Compound; Symmetry; System; experimental value; Functional; Work function [eV]
Fe7Ni2; P-3m1; (01-11) surface; -; r2SCAN; 3.84
W2Nb3Ta8; P-1, triclinic; (1 1 -3) surface plane; -; r2SCAN; 4.76
CdHo2Ge2; P4/mbm, tetragonal; (1 1 0) surface plane; -; r2SCAN; 3.77
Mn5Ga; Cmmm; (041) surface; -; r2SCAN; 3.82
PtTi6Sb; Pm-3, cubic; (2 0 1) surface plane; -; PBEsol; 3.99
V5TiC4; C2/m, monoclinic; (1 0 0) surface plane; -; PBEsol; 4.40
C49 HfSi2; -; (1 3 1) surface plane; HfSi2 (Cmcm): work function 4.51 eV (298 K); PBEsol; 4.39
In3Y7N2; Cmmm, orthorhombic; (0 1 0) surface plane; -; r2SCAN; 3.20
Ti6ON; P-31c, trigonal; (10-10) surface plane; -; r2SCAN; 3.17
Co3Ti2Zr; P4/mmm, tetragonal; (1 1 0) surface plane; -; r2SCAN; 4.00
Pd5Te2; C2/m, monoclinic; (0 1 0) surface plane; -; r2SCAN; 4.78
Cu2PtSc; P4/mmm, tetragonal; (1 1 1) surface plane; -; r2SCAN; 4.17
fcc Th; -; (1 1 1) surface plane; Th (Fm-3m): work function 3.38 eV (thermionic); r2SCAN+D4; 3.52
CuNi2Ca4C5; C2/m, monoclinic; (1 1 1) surface plane, spin-restricted; -; r2SCAN; 2.39
Ni9Mg2La; R-3m, rhombohedral; (11-26) surface plane; -; r2SCAN; 3.82
Mn2ErGe2; I4/mmm, tetragonal; (1 1 2) surface plane; -; r2SCAN+rVV10; 4.30